DFT results

* La3Pd4Si4 (Immm), (010) surface, ending in La3Pd4Si4 over La3Pd4Si4: DFT (r2SCAN) work function Φ 3.61 eV
* Zr23S32 (001) surface (#1), Zr3S4 termination above ZrS4: DFT (r2SCAN) work function Φ 3.51 eV
* VTe4 (100) surface (#124), Te termination above Te and V: r2SCAN+rVV10 work function Φ 4.43 eV
* Sr3GaAlSn2 (101) surface (#44), Sr termination above Sn, Sr, Sn, Sr and Al: DFT (r2SCAN) work function Φ 2.64 eV
* MnCo4Ga5 (100) surface (#123), MnCo4 termination above 5 Ga: DFT (r2SCAN) work function Φ 4.13 eV
* Sc3O (10-10) surface (#193), Sc termination above ScO: DFT (r2SCAN) work function Φ 3.50 eV
* tetragonal Nb5Ge3 (101) surface, a half-occupied layer of Ge termination above Nb: DFT (r2SCAN) work function Φ 4.12 eV
* Zn2NiO4 (110) surface (#74), a half-occupied layer of Zn termination above ZnNiO4: DFT (r2SCAN) work function Φ 5.84 eV
* Zr4Co3Rh (001) surface (#6), a half-occupied layer of Co termination above Zr: DFT (r2SCAN) work function Φ 3.73 eV
* Zr2Co3Sn2 (R3m), (10-11) surface, ending in half a plane of Sn over Co, Zr, Co, Sn and Co: DFT (r2SCAN) work function Φ 4.01 eV
* Ti15TaO32 (P-4m2), (001) surface, ending in 4 O over 4 Ti, 4 O, 4 O, 4 Ti, 4 O, 4 O and Ti3Ta: r2SCAN+U work function Φ 3.87 eV
* SrCaGa2N2 (100) surface (#99), a half-occupied layer of SrGaN termination above CaGaN: DFT (r2SCAN) work function Φ 2.67 eV
* A15 Mo3Sn (111) surface, 3 Mo termination above Sn: DFT (r2SCAN) work function Φ 3.96 eV
* Ti3NiAl2O (Fd-3m), (111) surface, ending in half a plane of Ti over 3 Al: DFT (r2SCAN) work function Φ 3.36 eV
* ErNi4Au (111) surface (#216), 3 Ni termination above Er: DFT (r2SCAN) work function Φ 4.79 eV
* Li2MgIr (P-43m), (110) surface, ending in Li over Li2Mg2Ir2: DFT (r2SCAN) work function Φ 3.75 eV
* YNi4As2 (100) surface (#136), Y termination above Ni: DFT (r2SCAN) work function Φ 2.83 eV
* Zn5Al3 (221) surface (#65), Zn5Al3 termination above Zn5Al3: DFT (r2SCAN) work function Φ 4.00 eV
* AgCuZnSnTe4 (001) surface (#82), a half-occupied layer of Te termination above ZnSn: r2SCAN+rVV10 work function Φ 4.80 eV
* PrOs4B4 (100) surface (#86), a half-occupied layer of Pr termination above Os: DFT (r2SCAN) work function Φ 3.49 eV
* Y2Au2In (P4/mbm), (110) surface, ending in Au over Y2Au2: DFT (r2SCAN) work function Φ 4.36 eV
* CmPt2 (111) surface (#227), a half-occupied layer of Cm termination above Pt: DFT (r2SCAN) work function Φ 3.61 eV
* Ca3Cu2Zn2P4 (10-11) surface (#164), Ca (out of CaP) termination above Cu, P (out of CaP) and P: DFT (r2SCAN) work function Φ 2.59 eV
* Ba2Cu3O4Cl2 (I4/mmm), (101) surface, ending in Cu over Ba: DFT (r2SCAN) work function Φ 2.67 eV
* Zr3TiZn8 (0001) surface (#160), 3 Zn termination above Zr, Zn and Ti: DFT (r2SCAN) work function Φ 4.62 eV
* Mn5Ge3 (10-12) surface (#193), Ge termination above Mn: DFT (r2SCAN) work function Φ 4.33 eV
* Cu10Hg3Zn2Sn5S20 (20-1) surface (#5), S (out of CuS2) termination above Zn, S, Cu, S, Sn, CuS2, Hg, CuS2, Sn, S, Cu, S, Zn, CuS2 and Sn: DFT (r2SCAN) work function Φ 5.67 eV
* Cu2MgIn2S5 (20-1) surface (#8), a half-occupied layer of Cu termination above S: DFT (r2SCAN) work function Φ 5.72 eV
* CaNi5Ge3 (001) surface (#127), a half-occupied layer of Ca termination above Ge: DFT (r2SCAN) work function Φ 2.52 eV
* CrB2 (chromium diboride) (#194), (0001)-oriented surface, Cr termination above B: DFT (r2SCAN) work function Φ 4.56 eV; vs experiment: CrB2 (P6/mmm): work function 3.36 eV (probably effective work function, thermionic emission)
* YSc2 (C2/m), (001) surface, ending in Y over Sc: DFT (r2SCAN) work function Φ 3.15 eV
* ScCu2Al (Fm-3m), (111) surface, ending in Sc over Cu: DFT (r2SCAN) work function Φ 2.71 eV